Within r2SCAN+rVV10 with HSE06 band edges, P42/nmc HfO2(001) with a Cmcm CaSO4(010) overlayer, coincidence cell 3 is found to have an E_v(CaSO4) - E_v(HfO2) of 0.0399 eV and an E_c(CaSO4) - E_c(HfO2) of 1.95 eV. trigonal Zn2Cr7Se3S6 (space group P-31m) was studied in r2SCAN+U, where its maximum atomic magnetic moment μ_max equals 3.64 Bohr magnetons, its magnetisation μ_0M equals 1.04 T, its magnitude of the spin polarization at the Fermi level equals 100 % and its energy by which FM order is favored over the best competing order equals 62 meV per magnetic atom. Within r2SCAN+rVV10, Pm-3m CuAu3(100) on Fm-3m CaS(100) is found to have a d_min (film–substrate) of 2.58 Å and a potential step due to the interface dipole of 1.85 eV. Within r2SCAN meta-GGA, Cu/Re is found to have an excess energy per unit interface area of 1.16 J/m² and a work of separation W_sep of 3.17 J/m². Within HSE06 + spin-orbit coupling, the junction between ZnCdSe (Zn content 25%) and MgSSe (Se content 50%), (001) orientation, at the in-plane lattice constant of InP is found to have an E_c(MgS0.5Se0.5) - E_c(Zn0.25Cd0.75Se) of 1.20 eV, an E_v(Zn0.25Cd0.75Se) - E_v(MgS0.5Se0.5) of 1.08 eV, a theoretical band gap E_g of Zn0.25Cd0.75Se of 1.51 eV and a theoretical band gap E_g of MgS0.5Se0.5 of 3.79 eV. the Fm-3m CaF2(111)/Cmc21 Si2N2O(010) interface was studied in r2SCAN+rVV10, where its work of separation equals 1.35 J/m², its d_min (film–substrate) equals 1.67 Å and its potential step due to the interface dipole equals -1.98 eV. the Cu/ZnS(110) interface was studied in r2SCAN with HSE06 band edges (remark: this method failed a lab check: a barrier's change between two contacts on one III–V crystal; this method failed a lab check: a barrier's change between two nitrides or other such compounds on Si or Ge), where its φ_Bn equals 1.53 eV and its φ_Bp equals 1.83 eV. Experiment gives Cu on ZnS a Schottky barrier for electrons of 1.75 eV (300 K, n-type). Within r2SCAN+rVV10, the Fm-3m KF(100)/Immm Rb2PtS2(001) interface is found to have a work of separation of 0.436 J/m², a d_min (film–substrate) of 2.85 Å and a potential step due to the interface dipole of 1.46 eV. Within r2SCAN+rVV10 with HSE06 band edges, I-42d ZnSnAs2(101) with an Imma Zn2SnO4(001) [spinel (100)] overlayer is found to have an E_v(Zn2SnO4) - E_v(ZnSnAs2) of -2.77 eV and an E_c(Zn2SnO4) - E_c(ZnSnAs2) of -0.593 eV. Pnma SrZrO3(010) with a F-43m InP(100) overlayer, coincidence cell 2 was studied in r2SCAN+rVV10 with HSE06 band edges, where its E_v(InP) - E_v(SrZrO3) equals 2.05 eV and its E_c(InP) - E_c(SrZrO3) equals -1.87 eV. Within r2SCAN+rVV10, the Pm-3m SrMg(110)/Pbcn Rh2S3(100) interface (remark: this method failed a lab check: work of separation) is found to have a work of separation of 2.89 J/m². Within r2SCAN+rVV10 with HSE06 band edges, P63/mmc MoTe2(0001) on R3m Sb2TeSe2(0001) is found to have an E_v(MoTe2) - E_v(Sb2TeSe2) of -0.116 eV and an E_c(MoTe2) - E_c(Sb2TeSe2) of 0.589 eV.